First-principles data

1. hexagonal Zr4InO2S (P-6m2): DFT (PBEsol) (remark: doubtful) resistivity from phonons at 300 K (in the basal plane) 176.0 μΩ cm, resistivity from phonons at 300 K (along c) 185.4 μΩ cm, electron-phonon coupling constant λ 1.015, electrons' mean free path at 300 K 1.368 nm